| compound | case | functional | remark | result |
|---|---|---|---|---|
| clean Ag(111) | ordered monolayer of the thiol C8H18S (R-SH → RS* + ½ H2, R = octyl), surface density 5.56 molecules per nm², 2 in each cell | r2SCAN+rVV10 on rev-vdW-DF2 geometries | not checked against measurements; without the metal adatoms that real thiolates bind | per-molecule reaction energy ΔE_r (from the uncoated surface and gaseous reactant, ΔE_r < 0 favorable) -1.41 eV |
| OH/NH-terminated β-Si₃N₄(0001) (6.0 and 6.0 nm⁻², respectively) | ordered monolayer of the aminosilane C14H16F17NSi (O-H* + R-SiMe2(NMe2) → O-SiMe2R* + HNMe2, R = 1H,1H,2H,2H-perfluorodecyl), surface density 2 molecules per nm², 1 in each cell | r2SCAN+rVV10 on rev-vdW-DF2 geometries | not checked against measurements | per-molecule reaction energy ΔE_r (from the uncoated surface and gaseous reactant, ΔE_r < 0 favorable) -1.52 eV |
| clean Ru(0001) | ordered monolayer of the thiol C2H6S (R-SH → RS* + ½ H2, R = ethyl), surface density 5.29 molecules per nm², 1 in each cell | optB88-vdW on rev-vdW-DF2 geometries | not checked against measurements | per-molecule reaction energy ΔE_r (from the uncoated surface and gaseous reactant, ΔE_r < 0 favorable) -2.18 eV |
| clean (101) facet of anatase-phase TiO₂ | ordered monolayer of the sulfonic acid C12H26O3S (R-SO3H → RSO3* + H*, R = dodecyl, H* on a surface anion), surface density 5.17 molecules per nm², 2 in each cell | optB88-vdW on rev-vdW-DF2 geometries | not checked against measurements | per-molecule reaction energy ΔE_r (from the uncoated surface and gaseous reactant, ΔE_r < 0 favorable) -2.94 eV |
| bare TiN(100) surface | ordered monolayer of the carboxylic acid C13H26O2 (R-COOH → RCOO* + ½ H2, R = dodecyl), surface density 3.2 molecules per nm², 2 in each cell | optB88-vdW on rev-vdW-DF2 geometries | not checked against measurements | per-molecule reaction energy ΔE_r (from the uncoated surface and gaseous reactant, ΔE_r < 0 favorable) -3.69 eV |
| clean Ta(110) | ordered monolayer of the phosphonic acid C12H27O3P (R-PO(OH)2 → RPO3* + H2, R = dodecyl), surface density 5.21 molecules per nm², 2 in each cell | BEEF-vdW on rev-vdW-DF2 geometries | not checked against measurements | per-molecule reaction energy ΔE_r (from the uncoated surface and gaseous reactant, ΔE_r < 0 favorable) -3.76 eV; Φ_bare 5.01 eV |
| clean monoclinic HfO₂(001) | ordered monolayer of the phosphonic acid C11H25O3P (R-PO(OH)2 → RPO3H* + H*, R = undecyl, H* on a surface anion), surface density 2.53 molecules per nm², 2 in each cell | BEEF-vdW on rev-vdW-DF2 geometries | not checked against measurements; protons moved, so the layer isn't quite the equation's product; includes a rearrangement of the surface | per-molecule reaction energy ΔE_r (from the uncoated surface and gaseous reactant, ΔE_r < 0 favorable) -3.52 eV |
| bare monoclinic WO3(001) | ordered monolayer of the phosphonic acid C12H27O3P (R-PO(OH)2 → RPO3H* + H*, R = dodecyl, H* on a surface anion), 1.84 molecules per nm², 1 per cell | r2SCAN+rVV10 on rev-vdW-DF2 geometries | not checked against measurements; protons moved, so the layer isn't quite the equation's product | per-molecule reaction energy ΔE_r (from the uncoated surface and gaseous reactant, ΔE_r < 0 favorable) -2.94 eV |
| bare α-Al2O3(0001) | ordered monolayer of the thiol C12H10S (R-SH → RS* + H*, R = biphenyl-4-yl, H* on a surface anion), 2.56 molecules per nm², 1 per cell | r2SCAN+rVV10 on rev-vdW-DF2 geometries | not checked against measurements | per-molecule reaction energy ΔE_r (from the uncoated surface and gaseous reactant, ΔE_r < 0 favorable) -2.01 eV |
| bare GaN(10-10) surface | ordered monolayer of the thiol C8H18S (R-SH → RS* + H*, R = octyl, H* on a surface anion), surface density 2.43 molecules per nm², 2 in each cell | r2SCAN+rVV10 on rev-vdW-DF2 geometries | not checked against measurements | per-molecule reaction energy ΔE_r (from the uncoated surface and gaseous reactant, ΔE_r < 0 favorable) -3.44 eV |
| clean Cu(111) | ordered monolayer of the phosphonic acid C8H19O3P (R-PO(OH)2 → RPO3* + H2, R = octyl), surface density 3.64 molecules per nm², 1 in each cell | optB88-vdW on rev-vdW-DF2 geometries | not checked against measurements | per-molecule reaction energy ΔE_r (from the uncoated surface and gaseous reactant, ΔE_r < 0 favorable) -1.24 eV |
| bare W(110) | ordered monolayer of the phosphonic acid C6H7O3P (R-PO(OH)2 → RPO3H* + ½ H2, R = phenyl), 4.72 molecules per nm², 2 per cell | BEEF-vdW on rev-vdW-DF2 geometries | not checked against measurements | per-molecule reaction energy ΔE_r (from the uncoated surface and gaseous reactant, ΔE_r < 0 favorable) -2.54 eV; Φ_bare 5.05 eV |
| bare wurtzite ZnO(10-10) | ordered monolayer of the thiol C12H26S (R-SH → RS* + H*, R = dodecyl, H* on a surface anion), surface density 2.98 molecules per nm², 1 in each cell | optB88-vdW on rev-vdW-DF2 geometries | not checked against measurements | per-molecule reaction energy ΔE_r (from the uncoated surface and gaseous reactant, ΔE_r < 0 favorable) -3.27 eV |
| bare Au(111) | ordered monolayer of the phosphonic acid C12H27O3P (R-PO(OH)2 → RPO3H* + ½ H2, R = dodecyl), 4.58 molecules per nm², 1 per cell | BEEF-vdW on rev-vdW-DF2 geometries | not checked against measurements; without the herringbone reconstruction | per-molecule reaction energy ΔE_r (from the uncoated surface and gaseous reactant, ΔE_r < 0 favorable) -0.69 eV; Φ_bare 5.33 eV |
| clean Pt(111) | ordered monolayer of the thiol C4H10S (R-SH → RS* + ½ H2, R = butyl), surface density 4.28 molecules per nm², 2 in each cell | rev-vdW-DF2 | not checked against measurements | per-molecule reaction energy ΔE_r (from the uncoated surface and gaseous reactant, ΔE_r < 0 favorable) -1.79 eV; reaction energy per unit area relative to the uncoated surface and gas-phase molecules (negative = favorable) -7.7 eV/nm²; Φ_bare 5.99 eV |
| α-cristobalite SiO2(101) with 4.9 single silanols per nm² | ordered monolayer of the aminosilane C16H34F3NSi (O-H* + R-SiMe2(NMe2) → O-SiMe2R* + HNMe2, R = 12,12,12-trifluorododecyl), 2.45 molecules per nm², 2 per cell | BEEF-vdW on rev-vdW-DF2 geometries | not checked against measurements | per-molecule reaction energy ΔE_r (from the uncoated surface and gaseous reactant, ΔE_r < 0 favorable) -1.68 eV |
| bare Cu2O(111) | ordered monolayer of the phosphonic acid C11H25O3P (R-PO(OH)2 → RPO3H* + H*, R = undecyl, H* on a surface anion), 3.23 molecules per nm², 1 per cell | optB88-vdW on rev-vdW-DF2 geometries | not checked against measurements; a non-stoichiometric surface may be more stable; includes a rearrangement of the surface | per-molecule reaction energy ΔE_r (from the uncoated surface and gaseous reactant, ΔE_r < 0 favorable) -3.47 eV |
| clean monoclinic ZrO₂(-111) | ordered monolayer of the amine C4H11N (R-NH2 → RNH2*, R = butyl), surface density 4.51 molecules per nm², 2 in each cell | optB88-vdW on rev-vdW-DF2 geometries | not checked against measurements | per-molecule reaction energy ΔE_r (from the uncoated surface and gaseous reactant, ΔE_r < 0 favorable) -1.48 eV |
| Si(111) surface whose outermost atoms are each bonded to one terminal H | ordered monolayer of the alkene C8H8 (Si-H* + R-CH=CH2 → Si-CH2CH2R*, R = phenyl), surface density 3.13 molecules per nm², 2 in each cell | r2SCAN+rVV10 on rev-vdW-DF2 geometries | not checked against measurements | per-molecule reaction energy ΔE_r (from the uncoated surface and gaseous reactant, ΔE_r < 0 favorable) -1.65 eV |
| clean Mo(110) | ordered monolayer of the amine C18H39N (R-NH2 → RNH2*, R = octadecyl), surface density 3.58 molecules per nm², 1 in each cell | BEEF-vdW on rev-vdW-DF2 geometries | not checked against measurements | per-molecule reaction energy ΔE_r (from the uncoated surface and gaseous reactant, ΔE_r < 0 favorable) -1.97 eV; Φ_bare 4.79 eV |
| bare Ni(111) | ordered monolayer of the thiol C4H10S (R-SH → RS* + ½ H2, R = butyl), 4.81 molecules per nm², 1 per cell | r2SCAN+rVV10 on rev-vdW-DF2 geometries | not checked against measurements | per-molecule reaction energy ΔE_r (from the uncoated surface and gaseous reactant, ΔE_r < 0 favorable) -2.06 eV; Φ_bare 5.00 eV |